First-principles data

compound & symmetry & case & theory & remark & result & measured \\
\hline
monoclinic lanthanum dititanate & - & - & r2SCAN & - & calculated direct band gap 3.33 eV & optical gap 4.0 eV \\
Cr1 Lu2 O6 & C2/c & - & HSE06 & - & calculated direct band gap 2.97 eV & - \\
GeS2 & P42/nmc & - & HSE06 & - & calculated bandgap energy 2.2 eV & GeS2 (phase not stated): band gap 3.4 eV \\
Al2 Ir4 Sb3 Ta3 & P-43m & - & r2SCAN+rVV10 & - & magnetic moment 0.0 μ_B/atom & - \\
As1 Cs1 P2 Th2 & P-3m1 & - & r2SCAN+rVV10 & - & magnetic moment 0.0 μ_B/atom & - \\
Cr1 O12 P2 Sn2 & P-1 & - & G0W0 from r2SCAN & - & calculated G₀W₀ gap 5.06 eV & - \\
Ba10 O25 V6 & P-6 & - & HSE06 & - & calculated bandgap energy 3.9 eV & - \\
C10 Hf5 Nb3 Sc2 (201) & P2_1/m & - & r2SCAN & - & work function 3.9 eV & - \\
Ca2HfO4 & Pbam & (110) surface & r2SCAN & - & γ_surf 1.3 J m-2 & - \\
orthorhombic CsSnBr3 & Pnma & interstitial H & the study of a defect (r2SCAN+rVV10, against HSE06's band edges) & - & defect formation energy for a midgap Fermi level, minimized over the allowed atomic chemical potentials 1.11 eV; H⁺ interstitial formation energy at the valence band edge 2.18 eV & - \\
GdTaO4 & P21/c & (100) surface & band alignment (HSE06, as a correction to r2SCAN) & about 1.4 eV less on a face of like energy & HSE06 conduction band offset relative to cubic SiC 3.02 eV & - \\
Al1 C1 Hf3 & Pm-3m & - & r2SCAN & - & surface energy weighted by Wulff facet area fractions 2.02 J m-2; percentage of total facet area from the dominant form in the equilibrium morphology 57 %; flatness of the Wulff construction 1; equilibrium crystal shape (ECS) elongation 1; equilibrium morphology sphericity 0.93; formation energy of a 5 nm nanoparticle -0.258 eV per atom & - \\
Al1 Ga6 Ni9 Zn2 & P1 & - & r2SCAN & - & ΔE_f -0.4 eV per atom & - \\
Mn2Rh2Sb & P-4m2 & - & r2SCAN & - & B_0 147 GPa & - \\
Ba2 H2 Pt1 & Pnma & non-spin-polarized & r2SCAN & - & V/N 24 Å^3/atom & - \\
Al1 In1 N2 & Pmc2_1 & - & HSE06 & - & calculated bandgap energy 2.5 eV & Al0.5In0.5N (alloy, wurtzite, P63mc): optical gap 2.56 eV (film, sputtered on sapphire, degenerate n-type 10^20-10^21 cm-3, Burstein-Moss shifted) \\
Co6Zn2N & Fm-3m & - & r2SCAN & - & calculated bandgap energy 0.0 eV & - \\
Ir13 Ni3 (010) & Amm2 & - & r2SCAN & - & γ_surf 2.4 J m-2 & - \\
Ge2 Ir12 Ta3 & C222 & - & r2SCAN & - & mass density 19.30 g cm⁻³; energy relative to the most stable decomposition products 62 meV atom⁻¹; cohesive energy 7.44 eV per atom; DOS at the Fermi level 0.42 per eV per atom & - \\
N7 Ti5 & P4/mmm & - & r2SCAN & - & G-modulus 111 GPa; Young's modulus E 285 GPa & - \\
CuAlSi2As4 & Pmn21 & - & r2SCAN & - & G-modulus 49 GPa; Young's modulus E 122 GPa & - \\
F8 Ta1 Tl1 (100) & P-1 & - & r2SCAN+rVV10 & - & ionization potential (semilocal DFT) 10.60 eV; electron affinity (semilocal DFT) 6.67 eV & - \\
Bi1 Li4 O6 Tl1 & P2/c & - & r2SCAN & - & magnetic moment 0.0 μ_B/atom & - \\
As2 Mn1 & Pa-3 & - & r2SCAN & - & V/N 19 Å^3/atom & - \\